DFT results

Ag2 Ba1 S4 Sn1 (No. 23), point defect V_Ag[0], μ_Ag at the Ag-rich limit | r²SCAN | E_f: 0.2 eV
Ca2 O6 Sb1 Sc1 (No. 14), point defect Li_Ca, at the defect's most favorable μ limit | r²SCAN with HSE06 band edges (remark: further charges may be stable) | formation energy with the Fermi level at midgap: 0.20 eV
Ag1 Bi1 S4 Zr1(010) slab (No. 74), half a plane of Bi termination above S | r²SCAN | surface energy per unit area: 0.4 J m⁻²
ordered CdSiAs1.5P0.5(101) slab (No. 5), As termination above Cd2Si2AsP, from the bulk band edges | r²SCAN | ionization potential (IP): 5.3 eV
Ge1 Te1(101) slab (No. 62), Ge termination above Ge | r²SCAN+rVV10 | direction-averaged surface stress (tensile positive): 0.7 N/m
MnPd2Te6 (C2/m) | r²SCAN+rVV10 | E_exfol: 25.9 meV Å⁻² | exfoliation energy: 116 meV atom⁻¹ | exfoliation energy from a more stable stacking: 32.2 meV Å⁻² | Fermi-level DOS of the isolated layer: 0.31 per eV per atom | monolayer WF: 4.69 eV
ordered Hg0.75Cd0.25S (No. 31), point defect S_i, at the defect's most favorable μ limit | r²SCAN+rVV10 with HSE06 band edges (remark: further charges may be stable) | E_form at the VBM (q = +4): 0.04 eV | E_form at the VBM (q = +3): 0.17 eV | E_form at the VBM (q = +2): 0.09 eV | E_form at the VBM (q = +1): 0.68 eV | E_form at the VBM (q = 0): 1.14 eV
CuHg2AlS4 (I-4), Cu vacancy, in the growth that favours it most | r²SCAN with HSE06 band edges | E_form at the VBM (q = +1): 1.05 eV | E_form at the VBM (q = 0): 0.92 eV | E_form at the VBM (q = -1): 0.97 eV